Calculated properties

monoclinic hafnia, (W_Hf + La_Hf) complex, charge 0, spin 1/2, about C1 symmetry, nucleus: Hf with 7 O at 2.04 to 2.39 Å, 3.47 Å from the atom with the most spin | r2SCAN on HSE06 geometries | spin density integrated over the atom's Voronoi cell: 0.007 electrons
diamond cubic Si (Fd-3m), Pt on Si's site next to Zn on Si's site, charge -1, spin 1/2, about Cs symmetry, nucleus: Si with 4 Si at 2.35 to 2.36 Å, 5.9 Å from the atom with the most spin, mean of 2 alike | HSE (remark: sensitive to the k-mesh) | spin density integrated over the atom's Voronoi cell: 0.027 electrons | PAW-sphere s spin population of the atom: 0.003 electrons | p-orbital spin population in the atom's PAW sphere: 0.010 electrons | d-orbital spin population in the atom's PAW sphere: 0.001 electrons
ordered Hf0.5Zr0.5O2 (Pc), (Ti_Hf + Ga_Hf) complex, polar orthorhombic phase, Hf and Zr in alternate (001) planes, charge 0, spin 1/2, about C1 symmetry, nucleus: Zr with 7 O at 2.03 to 2.25 Å, 2.18 Å from the atom with the most spin | HSE (remark: a lower, rearranged state exists) | spin density integrated over the atom's Voronoi cell: -0.006 electrons | PAW-sphere s spin population of the atom: -0.001 electrons | d-orbital spin population in the atom's PAW sphere: -0.004 electrons
4H-silicon carbide (P6_3mc), (V_C + Sc_Si) complex, 4H polytype, charge 0, spin 1/2, on the hexagonal site of C and the quasi-cubic site of Si, about Cs symmetry, nucleus: Sc with 4 C at 2.13 to 2.91 Å, part of the defect, 2.84 Å from the atom with the most spin | DD-PBE0 on HSE06 geometries | spin density integrated over the atom's Voronoi cell: 0.158 electrons